Calculated properties

PBEsol predicts that Ir on In's site in ZnInGaO4 (R3m) (ordered model, neutral) has a minimum principal value of the onsite force-constant tensor Φii of the iridium atom of 31.2 eV/Å², an intermediate principal on-site spring constant k_mid of iridium of 38.1 eV/Å² and an on-site force constant of Ir along the stiffest direction of 38.1 eV/Å².